First-principles data

high quartz (silica), ε_biax = +3% in the (0001) plane, all other strains zero; Tersoff (force field); strain-induced change in total energy 18.11 meV/atom; average of the two in-plane principal stresses (tension taken as positive) 6.475 GPa